Calculated properties

We ran r2SCAN on r2SCAN+rVV10 geometries on the reaction Ge-Se + NH3 → Ge-NH2 + H-Se of one molecule with one Ge-Se bond in amorphous-phase GeSe (for one 2.5 Å Ge–Se bond chosen for its low-energy transition state, attacked Ge coordinated by 2 Se, leaving Se by 2 Ge, Ge–Se–Ge angle 93°) (remark: not checked against measurements; a learned potential made the glass) and found that its energy of the pre-reaction complex relative to the gas-phase molecule and the bare glass is -0.30 eV.